DFT results

- (V_O + 2H) near the interface of 4H-SiC(11-20) with overlying SiO2, at a depth of 0.6 Å in amorphous SiO2 from interface 1: HSE06 (remark: one site in one model; a nearby site is lower; a lower state of another sort isn't counted; not checked against measurements) energy released on binding 2 free H atoms at constant charge +2 6.31 eV